{"compound": "ScAg8Zn2 (110)", "space_group": "C2/m", "system": "slab thickness = 11.9 Å", "method": "r²SCAN+SOC", "E_vac − E_F [eV]": 4.1}